Simulation summary

Calculations on Mn on In's site in zinc-blende InAs [F-43m] (charge -1, 5 unpaired electrons, no free-carrier scattering, 1e20 defects/cm³) with PBEsol (partly with r2SCAN force constants) + T-matrix and Boltzmann transport (remark: the same calculation in r2SCAN missed its lab check on dopants that give free carriers; leaves out scattering by the defect's spin or reorientation; the change in the bonds probably reaches beyond the atoms calculated; the host's gap nearly or wholly closes in this functional) yield a lattice thermal conductivity at 300 K with defect scattering from the mass difference only of 18.1 W/(m K).
Calculations on copper on the silicon site in 3C-SiC [F-43m] (defect charge -1, spin moment 2 μ_B, concentration 1·10²⁰ cm⁻³, neglecting scattering by free electrons and holes) with HSE06 (partly with r2SCAN force constants) + T-matrix and Boltzmann transport (remark: the same calculation in r2SCAN missed its lab check on dopants that give free carriers; the defect's scattering is probably a little low; leaves out scattering by the defect's spin or reorientation; may not be converged in the phonon mesh; rough, as its electronic state depends on the k-points) yield a phonon thermal conductivity k_ph at 300 K for a Casimir length of 20 nm of 28.4 W/(m K), a phonon thermal conductivity k_ph at 300 K for a Casimir length of 100 nm of 56.0 W/(m K) and a phonon thermal conductivity k_ph at 300 K for a Casimir length of 1000 nm of 79.4 W/(m K).